Task: estimate the SevenNet-0 (machine-learned potential) result for CaO4Y2 [#227].
Answer: formation enthalpy -3.4 eV atom⁻¹